DFT results

With TASK on r2SCAN geometries, we obtain for ZnSe (F-43m) with As on 1.56% of the Se sites (3.4×10²⁰ cm⁻³) (periodic array of neutral dopants, at the undoped r2SCAN lattice, no spin-orbit coupling) (remark: not checked against measurements; its carriers are neither clearly free nor bound; the valence band edge is ill-defined) a theoretical mean energy of the majority-spin impurity band in the gap (above the valence band edge) of 0.07 eV, a theoretical bottom of the majority-spin impurity band in the gap (above the valence band edge) of 0.04 eV, a theoretical top of the majority-spin impurity band in the gap (above the valence band edge) of 0.14 eV, a filling of the majority-spin impurity band in the gap of 85 %, a share on As of the majority-spin impurity band in the gap of 15 % and a share on As's neighbors of the majority-spin impurity band in the gap of 12 %.

With LAK on r2SCAN geometries, we obtain for GaAlAs2 (P-4m2) with C on 3.12% of the Ga sites (3.4×10²⁰ cm⁻³) (ordered alloy, periodic array of neutral dopants, at the undoped r2SCAN lattice, no spin-orbit coupling) (remark: not checked against measurements) a theoretical mean energy of the majority-spin impurity band in the gap (above the valence band edge) of 1.19 eV, a theoretical bottom of the majority-spin impurity band in the gap (above the valence band edge) of 0.80 eV, a theoretical top of the majority-spin impurity band in the gap (above the valence band edge) of 1.29 eV, a filling of the majority-spin impurity band in the gap of 78 %, a share on C of the majority-spin impurity band in the gap of 21 % and a share on C's neighbors of the majority-spin impurity band in the gap of 37 %.

With TASK on r2SCAN geometries, we obtain for AlP:C (F-43m, [C] = 1.5×10²¹ cm⁻³, 6.25% of the Al sublattice) (periodic charge-neutral doping, pristine r2SCAN lattice constants, SOC not included) (remark: not checked against measurements) a theoretical mean energy of the majority-spin impurity band in the gap (above the valence band edge) of 1.78 eV, a theoretical bottom of the majority-spin impurity band in the gap (above the valence band edge) of 1.57 eV, a theoretical top of the majority-spin impurity band in the gap (above the valence band edge) of 1.87 eV, a filling of the majority-spin impurity band in the gap of 97 %, a share on C of the majority-spin impurity band in the gap of 25 % and a share on C's neighbors of the majority-spin impurity band in the gap of 44 %.

With LAK on r2SCAN+rVV10 geometries, we obtain for 2H-phase WS2 (P63/mmc) with 2.08% F-for-S substitution (dopant concentration 7.7×10²⁰ cm⁻³) (bulk van der Waals crystal, ordered neutral dopants, lattice fixed at undoped-host r2SCAN+rVV10 values, m (Cs) site, without spin-orbit coupling) (remark: not checked against measurements; another form is close in energy, and other methods may prefer it) a theoretical mean energy of the majority-spin impurity band in the gap (above the valence band edge) of 0.14 eV, a theoretical bottom of the majority-spin impurity band in the gap (above the valence band edge) of 0.09 eV, a theoretical top of the majority-spin impurity band in the gap (above the valence band edge) of 0.15 eV, a filling of the majority-spin impurity band in the gap of 100 %, a share on F of the majority-spin impurity band in the gap of 6 % and a share on F's neighbors of the majority-spin impurity band in the gap of 61 %.

Calculations on AlAs:O (F-43m, [O] = 1.4×10²¹ cm⁻³, 6.25% of the As sublattice) (periodic impurity array (q = 0), undoped r2SCAN latt. params., site sym. 3m, w/o SOC) with r²SCAN (remark: not checked against measurements) yield a theoretical mean energy of the majority-spin impurity band in the gap (above the valence band edge) of 0.99 eV, a theoretical bottom of the majority-spin impurity band in the gap (above the valence band edge) of 0.58 eV, a theoretical top of the majority-spin impurity band in the gap (above the valence band edge) of 1.07 eV, a filling of the majority-spin impurity band in the gap of 100 %, a share on O of the majority-spin impurity band in the gap of 13 % and a share on O's neighbors of the majority-spin impurity band in the gap of 35 %.

Calculations on Ce-substituted α-Ga2O3 (R-3c, 1.56% Ce on the Ga site, 6.5×10²⁰ cm⁻³) (periodic charge-neutral doping, pristine r2SCAN lattice constants, SOC not included) with LAK on r2SCAN geometries (remark: not checked against measurements; dopant states pin the Fermi level, so the carrier count is an estimate) yield a theoretical mean energy of the majority-spin impurity band in the gap (above the valence band edge) of 0.12 eV, a theoretical bottom of the majority-spin impurity band in the gap (above the valence band edge) of 0.10 eV, a theoretical top of the majority-spin impurity band in the gap (above the valence band edge) of 0.15 eV, a filling of the majority-spin impurity band in the gap of 100 %, a share on Ce of the majority-spin impurity band in the gap of 7 % and a share on Ce's neighbors of the majority-spin impurity band in the gap of 44 %.

Calculations on Zn2SnO4 (P4122) with 6.25% of the Zn sites occupied by Mo (1.5×10²¹ cm⁻³) (neutral impurity under periodic boundary conditions, site surrounded by 6 O, cell held at the undoped r2SCAN lattice, without spin-orbit coupling) with TASK on r2SCAN geometries (remark: not checked against measurements) yield a theoretical mean energy of the majority-spin impurity band in the gap (above the valence band edge) of 1.94 eV, a theoretical bottom of the majority-spin impurity band in the gap (above the valence band edge) of 1.75 eV, a theoretical top of the majority-spin impurity band in the gap (above the valence band edge) of 2.08 eV, a filling of the majority-spin impurity band in the gap of 100 %, a share on Mo of the majority-spin impurity band in the gap of 78 % and a share on Mo's neighbors of the majority-spin impurity band in the gap of 13 %.

With HSE06 on r2SCAN geometries, we obtain for 4H-SiC (space group P6₃mc) in which Zn replaces 6.25% of the Si atoms (3.0×10²¹ cm⁻³) (charge-neutral periodic doping, hexagonal site bonded to 4 carbon atoms, cell fixed to the undoped r2SCAN lattice, dopant site symmetry 3m, no spin-orbit interaction) (remark: not checked against measurements; another form is close in energy, and other methods may prefer it; its carriers are neither clearly free nor bound; the valence band edge is ill-defined) a theoretical mean energy of the majority-spin impurity band in the gap (above the valence band edge) of 0.63 eV, a theoretical bottom of the majority-spin impurity band in the gap (above the valence band edge) of -0.03 eV, a theoretical top of the majority-spin impurity band in the gap (above the valence band edge) of 1.07 eV, a filling of the majority-spin impurity band in the gap of 22 %, a share on Zn of the majority-spin impurity band in the gap of 18 % and a share on Zn's neighbors of the majority-spin impurity band in the gap of 59 %.

With TASK on r2SCAN geometries, we obtain for ZnSe (F-43m) with Sb on 6.25% of the Se sites (1.4×10²¹ cm⁻³) (periodic array of neutral dopants, at the undoped r2SCAN lattice, no spin-orbit coupling) (remark: not checked against measurements; its carriers are neither clearly free nor bound; the valence band edge is ill-defined) a theoretical mean energy of the majority-spin impurity band in the gap (above the valence band edge) of 0.27 eV, a theoretical bottom of the majority-spin impurity band in the gap (above the valence band edge) of 0.01 eV, a theoretical top of the majority-spin impurity band in the gap (above the valence band edge) of 0.52 eV, a filling of the majority-spin impurity band in the gap of 88 %, a share on Sb of the majority-spin impurity band in the gap of 36 % and a share on Sb's neighbors of the majority-spin impurity band in the gap of 18 %.